First-principles data

* InSc3N4 in R3m, +2.4% biaxial strain in the (0001) plane: GW (G0W0@r2SCAN) calculated direct band gap 2.584 eV
* Hf2SnS4Se2 in P3m1, at 1 GPa: OFR2 electron effective mass 0.48 m₀
* CuAlSe2 in Pmn21: PET-OMAD-S (machine-learned potential) relative energy vs. I-42d ordering 69.40 meV/atom
* Cr4SnS8 in F-43m, spins up-up-down-down: r2SCAN-L calculated bandgap 0.39 eV
* HfTiVTa2C5 in Pm, +0.8% biaxial strain in the (001) plane: MACE-MPA-0 (machine-learned potential) strain energy Es 2.505 meV/atom, average in-plane stress (σxx + σyy)/2 (tensile > 0) 4.585 GPa
* Zn2LaBiO6 in R-3: DSH calculated direct band gap 4.397 eV
* Eu2Au4AgSn3 in P-4m2: PBEsol volume 23.3 Å³/atom
* Bi2InGaC2O2 in P3m1: PBEsol harmonic mean of the directional hole effective masses 0.289 m₀, Voigt–Reuss–Hill shear modulus 50.89 GPa, Hill Young's modulus EH 134.7 GPa, C11 191.5 GPa, C12 93.48 GPa
* C6H4BrAsO2 in P1, at 2 GPa: PBEsol+D3(BJ) electron effective mass 1.42 m₀
* Ta6Mo in I4/mmm, at 3 GPa: OFR2 electronic DOS in a window of about ±0.2 eV centered on the Fermi energy 1.159 states/eV per atom
* Ta2NbVC3 in Cm, on the lattice of Ta2HfVC3: LDA electronic DOS in a window of about ±0.2 eV centered on the Fermi energy 0.466 states/eV per atom
* RbBaP in F-43m, on the lattice of KBaP: PBEsol absorption edge at α = 10 μm⁻¹ 1.897 eV, reflectance R at λ = 589 nm 32.58 %, real refractive index (589 nm) 3.470, optical extinction coefficient at a wavelength of 589 nm 0.779, real refractive index (193 nm) 1.688, optical extinction coefficient at a wavelength of 193 nm 1.524